{"compound": "Al3Ga2InP6", "space_group": "R3, no. 146", "method": "MS1", "reciprocal of the direction-averaged inverse hole effective mass [m₀]": 0.333}
{"compound": "tungstic oxide", "space_group": "P-42_1m, no. 113", "system": "+1.5% equibiaxial strain in (110)", "experiment": "unstrained WO3 (P21/c): electron mass = 0.9 m_e (298 K, approximate value)", "method": "PBEsol", "remark": "doubtful", "conduction-band effective mass [m₀]": 0.31}
{"compound": "ilmenite nickel titanium oxide", "method": "PBEsol", "remark": "doubtful", "reciprocal of the direction-averaged inverse hole effective mass [m₀]": 3.455}
{"compound": "Pb3Hg2S4Se", "space_group": "I-4m2, no. 119", "method": "HSE06", "volume [Å³ per atom]": 32}
{"compound": "Ru8W", "space_group": "I4/mmm, no. 139", "method": "MACE-MPA-0 (machine-learned potential)", "volume [Å³ per atom]": 14}
{"compound": "YSiGe", "space_group": "P-6m2, no. 187", "system": "100% unlike-species pairs, P-6m2 ordering", "method": "MS-PBEl", "electronic DOS in a window of about ±0.4 eV centered on the Fermi energy [states/eV per atom]": 0.511}
{"compound": "Sb2RuFeO6", "space_group": "Cm, no. 8", "system": "uniaxial strain ε = -1.5% along [100]", "method": "PBEsol", "volume [Å³ per atom]": 13}
{"compound": "CuPdLa2", "space_group": "P4/mmm, no. 123", "method": "r²SCAN", "electronic DOS in a window of about ±0.2 eV centered on the Fermi energy [states/eV per atom]": 0.847, "avg. Fermi velocity v_F [10⁵ m/s]": 4.445, "Hill-averaged shear modulus G_H [GPa]": 16.79, "Hill-averaged Young's modulus [GPa]": 46.30, "elastic constant C11 [GPa]": 93.83, "elastic constant C12 [GPa]": 51.84}